DFT results

Within rev-vdW-DF2//r2SCAN+rVV10, the reaction Ga(CH3)3(g) → Ga(CH3)2* + CH3* (dissociative adsorption; Ga(CH3)2 goes to the Si rest atom and CH3 to the Si adatom) at an adatom and the nearest rest atom (bare Si and bare Si) on clean Si(111)-2×2 with adatoms (1.54 nm² supercell) (remark: not checked against measurements) is found to have an energy of adsorption of the unreacted species (exothermic taken as negative) of -0.99 eV and a reaction energy ΔEr with respect to the isolated reactants of -2.33 eV.